First-principles data

tetragonal HfSc2MnRu2 intermetallic [I4/mmm]
functional: PBEsol+DMFT
largest lasting moment of a d shell in the paramagnet: 2.468 μB
largest instantaneous moment of a d shell: 2.902 μB

tetragonal chromium titanium zirconium nitride CrTiZrN3(110) surface [I4mm], 6.5 Å slab
functional: PBEsol+DMFT
largest lasting moment of a d shell in the paramagnet: 3.690 μB
largest instantaneous moment of a d shell: 3.826 μB

monoclinic TiPtS2Se2 [Pm], neutral v_Pt, 24-atom supercell
functional: PBEsol+DMFT
largest lasting moment of a d shell in the paramagnet: 0.037 μB
largest instantaneous moment of a d shell: 1.480 μB

V2Sn2SSe7 [Cm], P substituting for Se (site 5 of 7), 7.14% P
functional: PBEsol+DMFT
largest lasting moment of a d shell in the paramagnet: 1.000 μB
largest instantaneous moment of a d shell: 2.011 μB

tetragonal Sr3Ag2Fe2O5S2 [I4/mmm], neutral v_Fe, 28-atom supercell
functional: PBEsol+DMFT
remark: not the ground state
largest lasting moment of a d shell in the paramagnet: 4.074 μB
largest instantaneous moment of a d shell: 4.187 μB

CoAl11 [P-3m1], Ga substituting for Co, 1 in 4
functional: PBEsol+DMFT
largest lasting moment of a d shell in the paramagnet: 0.315 μB
largest instantaneous moment of a d shell: 1.405 μB

orthorhombic scandium niobium phosphide ScNbP(010) surface [Pnma], 3.5 Å slab
functional: PBEsol+DMFT
largest lasting moment of a d shell in the paramagnet: 0.123 μB
largest instantaneous moment of a d shell: 1.733 μB
mass enhancement of the quasiparticles: 1.066

tetragonal CoPt2 intermetallic [I4/mmm], (110) surface, 9.6 Å slab
functional: PBEsol+DMFT
largest lasting moment of a d shell in the paramagnet: 1.832 μB
largest instantaneous moment of a d shell: 2.005 μB